Q: What does r2SCAN+U give for Li3Ni2PtO6 in No. 12?
A: The electric field gradient Vzz at Ni is 0.50 ×10²¹ V/m², the (Vxx − Vyy)/Vzz at the Ni site is 0.22, the magnitude of CQ(Ni) is 1.96 MHz and the highest ν_NQR(Ni) is 0.987 MHz.